DFT results

Calculations on Sc4Hf3NbN8 (space group R-3m) with r2SCAN meta-GGA yield an electrons per atom (filled shells, Sc 3d) of 1.5, a band centre from the Fermi level (filled shells, Sc 3d) of -4.17 eV, an electrons per atom (filled shells, Hf 5d) of 2.2, a band centre from the Fermi level (filled shells, Hf 5d) of -4.84 eV, an electrons per atom (filled shells, Nb 4d) of 3.4 and a band centre from the Fermi level (filled shells, Nb 4d) of -3.82 eV.

With r2SCAN+rVV10, we obtain for NaCuUTe3 (space group No. 63) a sizes of spin moments (with spin-orbit coupling, U) of 2.04 μB.